Relaxed structures from a DFT study of interstitial B at the Si core of the 90° Shockley partial in SiC (F-43m)

They can include metastable forms and reference structures, such as a clean host or a free molecule. Learned potentials proposed many of the starting structures, and made any amorphous part.

The host after the guest has left (288 C and 288 Si atoms), relaxed in r2SCAN:
576
Lattice="15.0888 -15.1411 0.0158 16.9147 15.1411 -0.0209 0 0 12.3218" pbc="T T T"
C 12.056 -10.412 0.011
C 17.401 -10.401 0.01
Si 13.839 -9.776 0.009
Si 19.155 -9.75 0.009
C 8.443 -7.879 0.017
C 13.825 -7.882 0.006
C 19.142 -7.876 0.012
Si 15.61 -7.254 0.006
Si 20.909 -7.254 0.015
Si 10.24 -7.235 0.012
C 20.928 -5.381 0.013
C 10.269 -5.321 0.009
Si 22.7 -4.784 0.025
Si 6.601 -4.696 0.007
Si 12.088 -4.711 0.004
Si 17.433 -4.735 0.002
C 22.752 -2.899 0.023
C 27.845 -2.914 0.005
C 16.276 2.211 -0.005
C 27.27 2.16 0.003
C 11.069 2.345 0.009
Si 29.046 2.832 -0.009
Si 12.822 2.896 0.003
C 18.153 4.733 -0.001
C 23.55 4.683 0.027
C 7.581 4.803 -0.006
C 12.868 4.765 0.008
Si 25.352 5.334 0.003
Si 9.35 5.396 -0.003
Si 14.63 5.378 0.003
Si 19.95 5.354 0.003
C 9.342 7.249 0.003
C 14.637 7.256 0.006
C 19.966 7.252 0
Si 11.106 7.857 0.021
Si 16.4 7.887 -0.002
Si 21.756 7.886 0.005
C 11.082 9.719 0.048
C 16.362 9.775 -0.007
C 21.73 9.788 -0.007
Si 12.828 10.358 0.004
Si 18.126 10.407 -0.012
Si 10.879 0.501 0.132
Si 23.544 2.758 0.062
Si 24.522 -2.321 0.168
C 25.056 -0.497 0.603
C 26.589 -0.491 1.312
Si 8.785 0.527 1.3
C 13.057 -12.933 1.543
Si 14.82 -12.294 1.545
C 14.742 -10.405 1.548
C 20.043 -10.382 1.547
Si 16.51 -9.772 1.548
C 16.494 -7.885 1.547
Si 12.932 -7.253 1.548
Si 18.264 -7.253 1.55
C 12.969 -5.355 1.546
C 18.293 -5.371 1.545
C 7.551 -5.296 1.547
Si 20.067 -4.752 1.55
Si 14.774 -4.73 1.543
Si 9.365 -4.647 1.531
C 20.148 -2.868 1.539
C 3.819 -2.822 1.546
C 14.884 -2.84 1.537
C 9.402 -2.706 1.502
Si 5.604 -2.174 1.548
Si 11.334 -2.153 1.53
Si 16.7 -2.204 1.532
C 22.169 -0.38 1.486
C 5.303 -0.285 1.538
C 16.953 -0.319 1.509
Si 3.443 0.345 1.525
Si 13.501 0.33 1.549
Si 18.767 0.311 1.49
Si 30.176 0.314 1.505
C 3.274 2.228 1.53
C 13.646 2.221 1.543
C 18.964 2.2 1.524
C 8.457 2.343 1.51
Si 26.27 2.73 1.55
Si 15.427 2.85 1.539
Si 20.796 2.805 1.53
Si 5.004 2.894 1.502
Si 10.207 2.957 1.538
C 15.497 4.737 1.542
C 20.848 4.71 1.54
C 26.245 4.669 1.538
C 10.224 4.804 1.548
Si 6.709 5.394 1.537
Si 11.993 5.386 1.548
Si 17.276 5.368 1.539
C 17.291 7.259 1.539
C 22.668 7.253 1.548
Si 13.75 7.876 1.547
Si 19.071 7.889 1.538
C 13.715 9.753 1.548
C 19.039 9.785 1.532
Si 15.463 10.397 1.534
Si 20.818 10.422 1.531
C 15.372 12.283 1.52
Si 17.111 12.93 1.516
C 16.896 14.823 1.507
Si 11.132 -9.8 1.553
C 11.131 -7.882 1.553
C 21.779 -7.887 1.555
Si 23.547 -7.29 1.556
Si 7.546 -7.229 1.558
C 23.542 -5.442 1.561
Si 25.291 -4.835 1.625
Si 21.923 -2.271 1.552
Si 26.964 -2.327 1.552
C 11.738 -0.299 1.571
Si 22.655 5.33 1.565
C 11.991 7.248 1.558
C 25.262 -2.992 1.714
C 24.384 2.109 1.654
Si 23.918 0.234 1.866
C 29.277 -0.334 3.003
Si 21.34 0.27 3.017
Si 27.4 0.267 2.958
C 15.725 -12.926 3.085
Si 17.473 -12.283 3.088
C 12.053 -10.419 3.089
C 17.401 -10.404 3.089
Si 13.836 -9.78 3.087
Si 19.157 -9.767 3.09
C 8.443 -7.881 3.097
C 13.825 -7.886 3.088
C 19.136 -7.894 3.089
Si 15.609 -7.256 3.087
Si 20.899 -7.275 3.092
Si 10.236 -7.225 3.091
C 15.646 -5.366 3.084
C 20.904 -5.417 3.09
C 10.257 -5.293 3.087
Si 22.669 -4.844 3.094
Si 12.086 -4.708 3.085
Si 17.432 -4.735 3.084
Si 6.653 -4.645 3.09
C 22.675 -3.018 3.089
C 27.848 -2.901 3.099
C 12.178 -2.818 3.081
C 17.535 -2.847 3.078
C 6.641 -2.684 3.083
Si 2.872 -2.205 3.081
Si 14.037 -2.191 3.079
Si 19.325 -2.222 3.076
Si 8.576 -2.075 3.083
C 2.638 -0.308 3.072
C 14.344 -0.31 3.073
C 19.546 -0.334 3.054
C 8.968 -0.218 3.08
Si 0.823 0.324 3.063
Si 16.128 0.323 3.065
Si 10.885 0.356 3.079
Si 5.856 0.49 3.075
C 11.012 2.25 3.08
C 16.293 2.213 3.073
C 21.659 2.158 3.094
C 27.245 2.166 3.062
C 5.866 2.295 3.075
Si 18.091 2.842 3.069
Si 29.035 2.822 3.057
Si 7.627 2.906 3.078
Si 12.796 2.859 3.081
C 12.85 4.74 3.086
C 18.162 4.736 3.076
C 23.547 4.683 3.127
C 7.587 4.773 3.078
Si 25.353 5.331 3.086
Si 9.345 5.406 3.083
Si 14.622 5.365 3.082
Si 19.958 5.358 3.08
C 14.631 7.248 3.085
C 9.336 7.257 3.087
C 19.978 7.264 3.078
Si 11.108 7.851 3.104
Si 16.398 7.884 3.079
Si 21.772 7.904 3.084
C 11.09 9.703 3.129
C 16.361 9.773 3.074
C 21.762 9.827 3.073
Si 12.827 10.361 3.093
Si 18.125 10.406 3.07
C 18.029 12.298 3.059
Si 14.464 12.918 3.051
Si 23.533 2.759 3.183
Si 24.355 -2.346 3.266
C 23.843 -0.512 3.729
C 22.304 -0.501 4.403
C 26.733 -0.378 4.543
C 13.041 -12.936 4.618
Si 14.812 -12.298 4.623
C 14.738 -10.409 4.628
C 20.044 -10.38 4.635
Si 11.151 -9.777 4.631
Si 16.507 -9.774 4.629
C 11.14 -7.869 4.629
C 16.491 -7.889 4.628
C 21.781 -7.883 4.632
Si 18.261 -7.258 4.627
Si 23.549 -7.281 4.645
Si 7.546 -7.229 4.638
Si 12.937 -7.246 4.628
C 12.972 -5.351 4.625
C 18.288 -5.378 4.625
C 23.544 -5.427 4.647
C 7.551 -5.296 4.635
Si 20.061 -4.767 4.626
Si 14.775 -4.728 4.624
Si 9.366 -4.647 4.643
C 20.135 -2.892 4.62
C 3.82 -2.823 4.619
C 14.884 -2.839 4.621
Si 21.906 -2.327 4.611
Si 26.959 -2.27 4.629
Si 5.604 -2.174 4.615
Si 11.335 -2.153 4.632
Si 16.698 -2.203 4.619
C 5.305 -0.285 4.612
C 11.74 -0.299 4.586
C 16.938 -0.317 4.618
Si 3.445 0.346 4.618
Si 13.504 0.329 4.603
Si 18.742 0.315 4.602
Si 30.149 0.311 4.561
C 3.276 2.229 4.614
C 13.648 2.221 4.616
C 18.949 2.205 4.615
C 8.457 2.342 4.646
Si 15.429 2.849 4.613
Si 20.776 2.82 4.619
Si 26.34 2.81 4.635
Si 5.005 2.895 4.647
Si 10.207 2.957 4.622
C 15.497 4.737 4.619
C 20.841 4.72 4.625
C 26.281 4.714 4.621
C 10.225 4.803 4.616
Si 22.648 5.342 4.648
Si 6.71 5.397 4.619
Si 11.993 5.385 4.628
Si 17.277 5.366 4.617
C 11.991 7.247 4.64
C 17.291 7.258 4.618
C 22.666 7.26 4.629
Si 13.751 7.873 4.627
Si 19.072 7.887 4.618
C 13.717 9.746 4.626
C 19.039 9.783 4.61
Si 15.462 10.398 4.613
Si 20.819 10.421 4.612
C 15.369 12.287 4.597
Si 17.108 12.931 4.595
C 16.881 14.823 4.566
Si 25.301 -4.824 4.684
C 25.277 -2.972 4.738
C 9.403 -2.705 4.664
C 24.558 2.144 4.739
Si 8.786 0.527 4.858
Si 24.988 0.261 4.95
Si 21.512 0.26 6.047
Si 10.88 0.501 6.024
C 2.619 -0.312 6.142
C 19.632 -0.338 6.102
C 29.361 -0.338 6.118
Si 0.81 0.322 6.136
Si 27.567 0.266 6.077
C 21.69 2.158 6.136
C 18.029 12.298 6.138
Si 14.47 12.909 6.138
C 15.716 -12.927 6.161
Si 17.466 -12.287 6.174
C 12.056 -10.412 6.171
C 17.401 -10.401 6.167
Si 13.839 -9.776 6.171
Si 19.155 -9.75 6.171
C 8.443 -7.879 6.179
C 13.825 -7.882 6.17
C 19.142 -7.876 6.166
Si 15.61 -7.254 6.169
Si 20.909 -7.254 6.171
Si 10.24 -7.235 6.171
C 15.645 -5.364 6.167
C 20.928 -5.381 6.17
C 10.269 -5.321 6.167
Si 22.7 -4.784 6.186
Si 6.601 -4.696 6.174
Si 12.088 -4.711 6.166
Si 17.433 -4.735 6.165
C 22.753 -2.899 6.184
C 27.845 -2.914 6.165
C 6.525 -2.805 6.168
C 12.189 -2.82 6.163
C 17.538 -2.846 6.16
Si 2.875 -2.202 6.164
Si 14.029 -2.195 6.161
Si 19.336 -2.221 6.153
Si 8.323 -2.131 6.181
C 7.826 -0.284 6.208
C 14.288 -0.313 6.16
Si 16.088 0.323 6.154
Si 6.052 0.357 6.205
C 16.276 2.211 6.157
C 27.27 2.16 6.163
C 5.886 2.25 6.168
C 11.069 2.345 6.15
Si 18.078 2.842 6.153
Si 23.544 2.757 6.224
Si 29.046 2.832 6.151
Si 12.822 2.896 6.158
Si 7.598 2.952 6.176
C 18.153 4.733 6.16
C 23.55 4.683 6.188
C 7.581 4.803 6.162
C 12.868 4.765 6.164
Si 25.352 5.333 6.165
Si 9.349 5.395 6.166
Si 14.63 5.378 6.162
Si 19.95 5.354 6.164
C 9.342 7.249 6.167
C 14.637 7.256 6.166
C 19.966 7.252 6.161
Si 11.106 7.857 6.184
Si 16.4 7.887 6.159
Si 21.756 7.886 6.166
C 11.082 9.719 6.209
C 16.362 9.775 6.154
C 21.73 9.788 6.156
Si 12.828 10.358 6.165
Si 18.126 10.407 6.151
Si 24.522 -2.321 6.33
C 25.056 -0.497 6.764
C 26.591 -0.491 7.473
C 22.171 -0.381 7.648
C 11.576 -0.262 7.639
C 13.056 -12.934 7.702
Si 14.819 -12.296 7.706
C 14.742 -10.406 7.708
C 20.034 -10.369 7.702
Si 11.133 -9.8 7.714
Si 16.511 -9.773 7.71
C 11.13 -7.883 7.713
C 16.494 -7.886 7.708
C 21.776 -7.873 7.712
Si 12.93 -7.25 7.711
Si 18.265 -7.254 7.709
Si 23.548 -7.288 7.719
Si 7.543 -7.231 7.721
C 18.294 -5.372 7.705
C 23.543 -5.441 7.723
C 7.546 -5.301 7.711
C 12.965 -5.349 7.711
Si 20.068 -4.753 7.709
Si 9.361 -4.661 7.693
Si 14.771 -4.728 7.707
C 20.149 -2.869 7.7
C 3.803 -2.837 7.712
C 14.876 -2.837 7.706
C 9.396 -2.741 7.664
Si 21.924 -2.271 7.714
Si 26.965 -2.326 7.713
Si 16.693 -2.207 7.698
Si 5.571 -2.141 7.715
Si 11.29 -2.142 7.672
C 5.193 -0.29 7.709
C 16.93 -0.32 7.685
Si 3.444 0.326 7.702
Si 13.414 0.339 7.673
Si 18.756 0.31 7.658
Si 30.177 0.313 7.662
C 3.261 2.222 7.691
C 13.632 2.222 7.697
C 18.958 2.198 7.687
C 8.454 2.356 7.708
Si 26.27 2.73 7.71
Si 15.416 2.846 7.697
Si 20.793 2.804 7.692
Si 4.99 2.898 7.697
Si 10.202 2.918 7.7
C 15.492 4.734 7.701
C 20.846 4.708 7.702
C 26.245 4.669 7.699
C 10.224 4.783 7.706
Si 22.653 5.328 7.727
Si 6.698 5.412 7.696
Si 11.989 5.378 7.707
Si 17.272 5.365 7.7
C 11.99 7.244 7.719
C 17.288 7.255 7.7
C 22.666 7.25 7.709
Si 13.748 7.873 7.708
Si 19.067 7.885 7.699
C 13.713 9.751 7.708
C 19.034 9.778 7.693
Si 15.462 10.395 7.695
Si 20.812 10.42 7.695
C 15.37 12.282 7.679
Si 17.109 12.929 7.677
C 16.895 14.822 7.661
Si 25.292 -4.834 7.787
C 24.385 2.109 7.815
C 25.263 -2.991 7.875
Si 8.139 0.526 7.875
Si 23.919 0.234 8.028
Si 27.403 0.267 9.119
C 15.716 -12.928 9.246
Si 17.468 -12.29 9.249
C 17.399 -10.405 9.25
Si 13.837 -9.781 9.248
C 13.825 -7.885 9.249
Si 15.61 -7.256 9.248
C 15.646 -5.367 9.245
C 10.254 -5.303 9.248
Si 12.074 -4.693 9.246
Si 17.433 -4.738 9.245
C 22.676 -3.017 9.25
C 17.534 -2.851 9.239
C 12.146 -2.788 9.242
C 6.633 -2.667 9.244
Si 2.857 -2.204 9.242
Si 14.003 -2.189 9.24
Si 19.324 -2.225 9.237
Si 8.584 -2.103 9.244
C 2.599 -0.315 9.233
C 9.098 -0.286 9.241
C 14.232 -0.303 9.234
C 19.543 -0.337 9.214
C 29.281 -0.334 9.164
Si 0.816 0.32 9.224
Si 16.07 0.324 9.226
Si 21.338 0.268 9.178
Si 10.821 0.363 9.24
Si 6.136 0.494 9.237
C 11.014 2.244 9.241
C 16.274 2.21 9.234
C 27.246 2.166 9.223
C 5.844 2.351 9.236
Si 18.08 2.838 9.23
Si 29.035 2.821 9.218
Si 12.784 2.856 9.241
Si 7.578 2.992 9.239
C 12.848 4.737 9.247
C 18.156 4.732 9.237
C 7.582 4.836 9.239
Si 25.353 5.329 9.247
Si 9.351 5.405 9.244
Si 14.617 5.362 9.243
Si 19.954 5.355 9.241
C 14.629 7.245 9.246
C 9.343 7.259 9.248
C 19.975 7.261 9.239
Si 16.395 7.88 9.24
Si 21.77 7.902 9.244
C 16.357 9.768 9.235
C 21.759 9.824 9.234
Si 18.12 10.402 9.231
C 18.018 12.29 9.22
Si 14.465 12.918 9.212
C 12.053 -10.419 9.25
Si 19.154 -9.762 9.251
C 8.442 -7.883 9.258
C 19.135 -7.89 9.25
Si 20.896 -7.269 9.253
Si 10.236 -7.229 9.252
C 20.904 -5.413 9.25
Si 22.67 -4.843 9.255
Si 6.646 -4.635 9.251
C 27.848 -2.9 9.26
C 21.657 2.156 9.255
Si 23.533 2.758 9.344
C 23.546 4.682 9.288
Si 11.111 7.851 9.265
C 11.092 9.704 9.29
Si 12.828 10.361 9.254
Si 24.357 -2.345 9.427
C 23.844 -0.511 9.89
C 22.305 -0.501 10.563
Si 8.141 0.529 10.606
C 26.735 -0.378 10.705
Si 30.15 0.31 10.726
C 16.88 14.823 10.735
C 13.04 -12.937 10.781
Si 14.811 -12.3 10.784
C 14.738 -10.409 10.79
C 20.036 -10.368 10.801
Si 11.151 -9.778 10.792
Si 16.508 -9.776 10.789
C 11.14 -7.869 10.791
C 16.492 -7.889 10.789
C 21.777 -7.869 10.797
Si 18.262 -7.259 10.79
Si 23.549 -7.279 10.804
Si 7.543 -7.231 10.797
Si 12.935 -7.243 10.787
C 18.289 -5.379 10.787
C 23.545 -5.425 10.808
C 7.546 -5.301 10.793
C 12.968 -5.345 10.782
Si 20.062 -4.767 10.788
Si 25.302 -4.823 10.845
Si 9.362 -4.662 10.803
Si 14.773 -4.727 10.782
C 20.136 -2.894 10.781
C 3.804 -2.838 10.776
C 14.875 -2.836 10.775
C 9.397 -2.74 10.824
Si 21.906 -2.328 10.771
Si 26.96 -2.27 10.79
Si 16.69 -2.206 10.775
Si 5.572 -2.142 10.77
Si 11.291 -2.142 10.812
C 5.196 -0.291 10.761
C 11.579 -0.263 10.84
C 16.916 -0.319 10.765
Si 3.447 0.327 10.762
Si 13.417 0.339 10.801
Si 18.73 0.314 10.755
C 3.263 2.223 10.775
C 13.633 2.221 10.783
C 18.944 2.203 10.774
C 8.454 2.359 10.77
Si 15.418 2.846 10.777
Si 20.773 2.818 10.779
Si 26.341 2.809 10.796
Si 4.992 2.899 10.774
Si 10.202 2.919 10.781
C 15.492 4.734 10.782
C 20.838 4.719 10.786
C 26.281 4.713 10.782
C 10.225 4.783 10.781
Si 22.647 5.34 10.808
Si 6.7 5.415 10.781
Si 11.989 5.378 10.791
Si 17.273 5.363 10.779
C 11.991 7.242 10.801
C 17.288 7.254 10.779
C 22.664 7.257 10.79
Si 13.749 7.87 10.788
Si 19.068 7.884 10.779
C 13.716 9.744 10.788
C 19.034 9.777 10.771
Si 15.461 10.396 10.774
Si 20.812 10.418 10.77
C 15.367 12.286 10.759
Si 17.106 12.93 10.756
C 25.278 -2.971 10.899
C 24.559 2.143 10.899
Si 24.989 0.261 11.111
Si 21.512 0.26 12.204
Si 27.567 0.266 12.24
C 15.716 -12.927 12.326
Si 17.466 -12.287 12.322
C 15.645 -5.364 12.324
C 6.525 -2.805 12.32
C 12.189 -2.82 12.322
C 17.538 -2.846 12.315
Si 2.875 -2.202 12.317
Si 14.029 -2.196 12.319
Si 19.335 -2.221 12.31
Si 8.323 -2.131 12.305
C 2.62 -0.312 12.317
C 7.826 -0.284 12.271
C 14.288 -0.313 12.314
C 19.632 -0.338 12.254
C 29.361 -0.338 12.283
Si 0.81 0.322 12.306
Si 16.088 0.322 12.306
Si 6.053 0.358 12.268
C 21.69 2.158 12.295
C 5.887 2.25 12.304
Si 18.078 2.842 12.313
Si 7.598 2.952 12.301
C 18.029 12.298 12.3
Si 14.47 12.909 12.3
